GaZnON (P3m1, no. 156) | QSGW with the vertex | bandgap Eg (QSGW + vertex): 3.63 eV | lowest direct QP bandgap (QSGW incl. vertex correction): 3.63 eV
K3B6O10Br (R3m) | QSGW with the vertex | bandgap Eg (QSGW + vertex): 9.27 eV | lowest direct QP bandgap (QSGW incl. vertex correction): 9.27 eV
YHSe (P63/mmc) | QSGW with the vertex | bandgap Eg (QSGW + vertex): 3.20 eV | lowest direct QP bandgap (QSGW incl. vertex correction): 3.20 eV